r2SCAN meta-GGA predicts that a (010)-oriented surface of calcium zinc fluoride CaZn3F8 (space group Cm, monoclinic) (terminated by CaZn3F8 over CaZn3F8) has a tensile surface stress averaged over directions of 0.6 N/m.
r2SCAN meta-GGA gives a (111)-oriented surface of L12 Pt3Al (terminated by Pt3Al over Pt3Al) an outer atoms move out from slab middle (Al) of -0.08 Å and an outer atoms move out from slab middle (Pt) of -0.02 Å.
r2SCAN meta-GGA predicts that the (0001) surface of Fe5Si3 (space group P63/mcm) (ending in half a plane of Fe over Fe3Si3) has a work function of 3.98 eV.
PBE0 predicts that C on O's site next to Ta on Hf's site in monoclinic HfO2 (space group P21/c) (remark: C_O–Ta_Hf(+7) may not be converged; the host may rearrange around C_O(+6); C_O(+6) may not be converged) has a binding energy (positive if they attract) (C_O(+6) + Ta_Hf(+1) → C_O–Ta_Hf(+7)) of -2.01 eV.
r2SCAN with HSE06 band edges gives Al_{Ti} in ilmenite-type ZnTiO3 (space group R-3, rhombohedral) a transition level above valence band (+1/0) of 0.78 eV, a transition level below conduction band (+1/0) of 3.99 eV, a transition level above valence band (0/-1) of 0.84 eV and a transition level below conduction band (0/-1) of 3.93 eV.
r2SCAN+rVV10 predicts that the (110) surface of Cu2Al2Te3S (space group C2) (ending in S over Al and, on the other side, ending in Cu over Te) has a mean surface energy of 0.57 J/m² and a mean tensile surface stress averaged over directions of 0.0 N/m.
r2SCAN with HSE06 band edges gives Ag_{Hg} in AgCuHgGeS4 (space group I-4, tetragonal) a transition level above valence band (0/-1) of 0.04 eV and a transition level below conduction band (0/-1) of 0.99 eV.
HSE06 hybrid DFT predicts that Bi on Si's site next to interstitial Si in diamond cubic Si (space group Fd-3m) has a net spin moment (charge +3) of 0 μB, a net spin moment (charge +1) of 0 μB, a net spin moment (charge 0) of 1 μB and a net spin moment (charge -1) of 0 μB.
r2SCAN meta-GGA predicts that an isolated Pt impurity in L10-ordered MnIr (remark: it replaces Ir) has a heat of solution at saturation of 0.28 eV and a change of volume of 2.1 Å³ per solute atom.
HSE06 hybrid DFT gives Ti_{Al} in aluminum nitride AlN a net spin moment (charge +1) of 0 μB, a net spin moment (charge 0) of 1 μB and a net spin moment (charge -1) of 2 μB.
r2SCAN+rVV10 gives a (10-11)-oriented surface of calcium tin selenide Ca2SnSe3 (space group P-3m1, trigonal) (terminated by a half layer of Sn over Se) a tensile surface stress averaged over directions of 0.6 N/m.
r2SCAN meta-GGA predicts that a (110)-oriented surface of Ag2MgGeS4 (space group Pmn21, orthorhombic) (terminated by Mg over S, from the bulk band edges) has an electron affinity of 4.09 eV.